formula & functional & remark & result \\
\hline
grain-boundary diffusion of H along the (11$\bar{2}$1)[1$\bar{1}$00] symmetric tilt boundary of hcp Ru & r2SCAN & this method missed its lab check & migration barrier of the interstitial H (along [1-100]) 0.48 eV; migration barrier of the interstitial H (along [11-2-6]) 0.48 eV \\
H diffusion along the Σ5 (310)[001] symmetric tilt grain boundary in fcc Al & RPBE & the same calculation in r2SCAN missed its lab check & migration barrier of the interstitial H (along [001]) 0.22 eV; migration barrier of the interstitial H (along [1-30]) 0.27 eV \\